DFT results

orthorhombic B2Ru
functional: MS2
DOS near EF (about ±0.4 eV): 0.221 states/eV per atom

gamma-Ni, neutral vacancy, cell size N_atoms = 27
functional: DFT (r2SCAN)
DOS near EF (about ±0.4 eV): 1.152 states/eV per atom
degree of spin polarisation around EF: -74.32 %
net spin magnetisation per cell: 18.97 Bohr magnetons
maximum spin magnetic moment on a single atom: 0.784 Bohr magnetons

AlMnNb6 in #200, Cr incorporated on the Mn sublattice, 1 in every 4 substituted
functional: DFT (LDA)
DOS near EF (about ±0.4 eV): 0.829 states/eV per atom

enargite-type Cu3S4Sb, I incorporated on the S sublattice (site 3 of 3), 1 in every 16 substituted
functional: r2SCAN+D4+SOC
DOS near EF (about ±0.4 eV): 0.322 states/eV per atom

MgPd7Sb2As2 in C2/m
functional: HSE03
DOS near EF (about ±0.4 eV): 0.381 states/eV per atom

Zr3Pt5 in P4/mmm, Ta substituting for Zr (14-fold site), 1 in 12
functional: optPBE-vdW
DOS near EF (about ±0.4 eV): 0.488 states/eV per atom

Al2B7CMo2 in #42, well-separated dopants
functional: hybrid DFT (HSE06)
DOS near EF (about ±0.4 eV): 0.198 states/eV per atom

ordered Ge1.5Si1.5C2 in #5, Sn incorporated on the Si sublattice (site 3 of 3), 1 in every 15 substituted
functional: hybrid DFT (HSE06)
DOS near EF (about ±0.4 eV): 0.106 states/eV per atom

Cu6O8Sn in #225, neutral Sn interstitial, cell size N_atoms = 30
functional: HSE12s
remark: doubtful: the run may have ended in a false, metastable or unconverged electronic or spin state
DOS near EF (about ±0.4 eV): 0.352 states/eV per atom

AsPd8Zn2 in #71, neutral Zn vacancy, cell size N_atoms = 33
functional: hybrid DFT (HSE06)
DOS near EF (about ±0.4 eV): 0.305 states/eV per atom

Cu3In2Pd3 in #47, Sn incorporated on the In sublattice, 1 in every 8 substituted
functional: BEEF-vdW
DOS near EF (about ±0.4 eV): 0.361 states/eV per atom

Sr2WAgO6 in C2/m, Ca substituting for Sr, 1 in 6
functional: HSEsol
remark: doubtful: the cells may differ in a second way, such as a distortion that only some of them made, so their differences needn't come from the stated change
DOS near EF (about ±0.4 eV): 0.144 states/eV per atom

Ni8Ru in #139
functional: LDA (VWN)
DOS near EF (about ±0.4 eV): 1.607 states/eV per atom
degree of spin polarisation around EF: -25.34 %
maximum spin magnetic moment on a single atom: 0.857 Bohr magnetons

CoIrNiPdSi2 in #25
functional: DFT (PBEsol)
DOS near EF (about ±0.4 eV): 0.745 states/eV per atom
shear modulus (VRH average): 79.45 GPa
Hill-averaged Young's modulus: 214.8 GPa
mixing enthalpy with respect to P4mm IrPdNi2Si2 and P4mm IrPdCo2Si2: 2.917 meV atom⁻¹
Poisson's ratio (Hill): 0.352
longitudinal sound velocity vl (polycrystalline): 5.700 km s⁻¹

Ca3N3Ni4Si4 in #139, Al incorporated on the Si sublattice (site 1 of 2), 12.5% Al-doped
functional: HSE03
DOS near EF (about ±0.4 eV): 0.195 states/eV per atom

Rh5W3 in #38, Re incorporated on the W sublattice (site 1 of 3), 1 in every 12 substituted
functional: DFT (PBEsol)
DOS near EF (about ±0.4 eV): 0.750 states/eV per atom